one-shot HSE06 on r2SCAN+rVV10 orbitals and geometries run on free film of body-centred tetragonal (P42/mnm) ZnO, bare, from bulk and surface energies alone (remark: the same calculation in r2SCAN+rVV10 missed its lab check) finished: thickness below which it is more stable than the wurtzite (P63mc) phase (at that phase's density) = 2.0 nm